Computed values

Q: What does ωB97M-V//ωB97X-D3(BJ) give for the gas-phase reaction HfCpCl3 + Si(OH)(OSiH3)3 → HfCp(OH)Cl2 + SiCl(OSiH3)3 (second reactant: a molecular model of a lone silanol; surface modeled: silica) (remark: not checked against measurements)?
A: The Gibbs free energy of reaction at 200 °C and 1 bar is 40.7 kJ mol⁻¹, the Gibbs free energy of reaction at 300 °C and 1 bar is 41.0 kJ mol⁻¹ and the Gibbs free energy of reaction at 400 °C and 1 bar is 41.3 kJ mol⁻¹.

Task: estimate the ωB97M-V//ωB97X-D3(BJ) result for the gas-phase protolysis of the rhodium amidinate Rh(Me-amd)(CO)<sub>2</sub> by HCl to give RhCl(CO)<sub>2</sub> + HMe-amd (HMe-amd: N,N'-dimethylacetamidine, Me-amd: N,N'-dimethylacetamidinate) (remark: this method missed its lab check on transition metals' reaction enthalpies).
Answer: Gibbs free energy of reaction at 200 °C and 1 bar 18.2 kJ mol⁻¹, Gibbs free energy of reaction at 300 °C and 1 bar 12.1 kJ mol⁻¹ and Gibbs free energy of reaction at 400 °C and 1 bar 6.0 kJ mol⁻¹